atomic Cl adsorbed on 4H-SiC(0001), with one OH on each top Si atom, coverage of 1.02 × 10¹⁴ cm⁻²
functional: rev-vdW-DF2//r²SCAN+rVV10
remark: not checked against measurements; a self-trapped state could be lower; the gap nearly closes, so it's sensitive to the cell and method; an idealized termination
adsorption energy E_ads (negative = exothermic): -0.57 eV
adsorption energy relative to ½ Cl2: 0.84 eV

nickel monoaluminide (Pm-3m), under a sustained equitriaxial tensile stress of 2 GPa
functional: RPBE
a: 2.929 Å
lab value: NiAl (CsCl type, Pm-3m) at ambient pressure: a = 2.88 Å (298 K)

freestanding (100)-oriented film of rocksalt MgO (Fm-3m, 8 cation layers thick), lateral cell dimensions optimized, as-cut areas used, no adsorbates
functional: r²SCAN+rVV10
remark: not checked against measurements
mean bond length in cation plane 1 from each surface, averaged over both sides: 2.076 Å
mean bond length in cation plane 2 from each surface, averaged over both sides: 2.086 Å
mean bond length in cation plane 3 from each surface, averaged over both sides: 2.082 Å
mean bond length in cation plane 4 from each surface, averaged over both sides: 2.082 Å

bare Ir(111) surface, etch step Cl2(g) → Cl (on 1 Ir) + Cl (on 3 Ir) (Cl2 breaking its Cl-Cl bond), lateral cell area of 1.02 nm²
functional: rev-vdW-DF2//r²SCAN+rVV10
remark: not checked against measurements
reaction energy with the separated reactants as the zero of energy: -3.18 eV

interstitial H at the coincidence interface of B20 CoSi(001) with TiN(001), interfacial solute density of one atom per 0.77 nm², 4:9 surface cells in coincidence at 0°, TiN side strained by -2.4% and -2.4%
functional: RPBE
remark: the same calculation in r2SCAN missed its lab check; an idealized interface, with no sites tried inside the TiN; the interface was relaxed in a higher electronic state; the host has moments that may be an artifact
Rice-Wang change in work of separation per solute atom, solute on the CoSi fracture surface (negative if embrittling): -0.41 eV

excess fluorine atom in a-Ta2N, in one cell, at the highest saddle of the easiest endless path, with nearby atoms Ta 2.00, Ta 2.18, N 2.23, Ta 2.39, Ta 2.43 Å away
functional: r2SCAN
remark: a learned potential made the glass
imaginary vibrational frequency of F in the fixed host (lowest of three modes): 137 cm⁻¹
rigid-host ν_vib(F) for the middle of the three modes: 228 1/cm
highest of the three normal-mode frequencies of fluorine in a rigid host: 588 1/cm

bare W(110) surface, reaction Hf(OtBu)4 → C16H35HfO4* + H* (by C-H scission; Hf(OtBu)4 = tetrakis(tert-butoxo)hafnium) at a full inhibitor layer of acetylacetone (enol) (bound by Hacac → C5H7O2* + ½ H2; 2.7 per nm²), lateral cell area: 1.48 nm²
functional: r²SCAN+rVV10
net Bader charge of the reacting W atom at the TS: 0.30 e
net Bader charge of the reacting C atom at the TS: -0.25 e
net Bader charge of the reacting H atom at the TS: -0.24 e

bare Mo(110) surface, reaction [C2H5O]* + Mo(NtBu)2(NMe2)2 → NMe2* + [C2H5O]Mo(NtBu)2(NMe2) (Mo(NtBu)2(NMe2)2 = bis(tert-butylimido)bis(dimethylamido)molybdenum) at a full inhibitor layer of ethanol (bound by EtOH → C2H5O* + ½ H2; 5.9 per nm²), A = 1.54 nm², P = 10 Pa
functional: transition-state theory on rev-vdW-DF2//r²SCAN+rVV10
remark: not checked against measurements; from a constrained structure, not a true saddle; with estimated vibrations
kB T² d ln k/dT for the reaction from the adsorbed state at 250 °C: 1.84 eV
log k (base 10, k in s⁻¹) for the surface reaction from the adsorbed state at 250 °C: -8.2
log10 of the reverse rate constant in s⁻¹ at 250 °C: 4.9
log10 of the reactive sticking probability at 250 °C: -22.8

bare Ru(0001), reaction Hf(NMe2)4 → C8H23HfN4* + H* (by C-H scission; Hf(NMe2)4 = tetrakis(dimethylamido)hafnium) at a full inhibitor layer of hexafluoroacetylacetone (enol) (bound by Hhfac → C5HO2F6* + ½ H2; 2.5 per nm²), 1.57 nm² cell
functional: r²SCAN+rVV10
remark: not checked against measurements; a product has no bond to the surface, and might desorb; the inhibitors move aside, over an unknown barrier
ΔEr for forming the adsorbed products from the non-interacting reactants: -1.17 eV

amorphous form of In2O3, O atom (bonded to 4 In; 3.30 Å from the defect) at interstitial H (charge -1; as H on metal; nearest metals In at 1.9 Å, In at 1.9 Å, In at 2.6 Å, In at 2.6 Å and In at 3.8 Å)
functional: r2SCAN
remark: such values missed their lab check; a learned potential made the glass; usually not the lowest form at this charge
C_Q(¹⁷O): 1.19 MHz
asymmetry ηQ of the quadrupole coupling tensor: 0.86

amorphous InZnO_x (In/Zn = 1/5), O atom (of those within 4 Å) whose 1s level changes most at interstitial H (charge -1)
functional: r²SCAN ΔSCF
remark: not checked against measurements; a learned potential made the glass; without the cell's charged background, about 0.2 eV higher per unit of positive charge; most sites probably have a lower form
avg. ΔBE(O 1s) (8 sites, vs. mean O BE of the defect-free film): -0.15 eV
lowest O 1s core-level shift among 8 sites, relative to the mean O 1s binding energy of the defect-free film: -0.48 eV
XPS binding-energy shift of O 1s from the oxygen average in the defect-free film (highest value among 8 sites): 0.37 eV

bare RuAl (110) substrate, surface Al atom (bonded to 6 Ru and 3 Al, and to C and Mo of the adsorbate; level with the adsorbate-free surface's top heavy atom; one of 2 alike) beside intact adsorbed Mo(CO)6, coverage 1.00 × 10¹⁴ cm⁻²
functional: RPBE ΔSCF on r²SCAN+rVV10 geometries
remark: its lab check passed, but had no case like this; its calibration, in a metal, may not carry over; at best metastable, as a reacted form is lower
Al 2p3/2 core-level binding energy (CLBE, Fermi-level reference, aligned to one measured peak): 72.20 eV